Task: estimate the HSE03 result for TaRhNi₄ (space group F4̄3m).
Answer: near-Fermi-level density of states (DOS, window half-width ≈ 0.4 eV) 0.680 states/eV per atom

Q: What does r²SCAN give for Mg substituting for Na in NaAgF4 (space group Fmmm) (1 in 4)?
A: The net spin magnetisation per cell is 1 μB and the highest spin magnetic moment among all atomic sites is 0.198 μB.

Q: What does rSCAN give for a (001)-oriented surface of K₂Ag₂GeSe₄ (space group Fddd) (t_film = 10.7 Å)?
A: The IP is 5.05 eV.

Q: What does GGA-PBEsol give for the (001) surface of SiN2 (space group Pa-3) (11.1 Å film)?
A: The electron affinity χ is 2.58 eV.

Q: What does r²SCAN give for a (001)-oriented surface of Ag₄Al₇ (space group C2/m) (t_film = 13.1 Å)?
A: The average nearest-neighbor distance is 2.785 Å, the distance between the top and bottom atomic planes of the slab is 12.69 Å and the minimum interatomic distance is 2.758 Å.

Task: estimate the LDA result for a (110)-oriented surface of LiTiFePt (space group F4̄3m) (t_film = 6.2 Å) (remark: doubtful: it includes the strain energy of another functional's geometry).
Answer: surface energy per unit area 2.13 J/m^2

Q: What does r²SCAN give for a (001)-oriented surface of Ti₂Sn (space group Cmcm) (t_film = 8.9 Å)?
A: The computed energy gap is 0.00 eV.

Task: estimate the MACE-MPA-0 (machine-learned potential) result for Zr₂Ti₂Al₃ (space group Cmmm).
Answer: average volume per atom 18.3 Å^3/atom

Q: What does HISS give for MgLaRhGe2 (space group I-4m2)?
A: The near-Fermi-level density of states (DOS, window half-width ≈ 0.4 eV) is 0.329 states/eV per atom.

Task: estimate the LDA result for a neutral H interstitial in La2ZnGa2 (space group C2/m) (30-atom cell).
Answer: near-Fermi-level density of states (DOS, window half-width ≈ 0.4 eV) 0.680 states/eV per atom

Q: What does HISS give for La₄SnPbO₁₀ (space group P2/m)?
A: The average volume per atom is 13.6 Å^3/atom.

Q: What does r2SCAN+D3(BJ)-ATM give for O substituting for N (site 2 of 2) in Ga7N2P2As3 (space group P1) (1 in 4)?
A: The computed widest band gap in the vicinity of the Fermi level is 0.803 eV and the computed highest occupied to lowest unoccupied eigenvalue gap is 0.000 eV.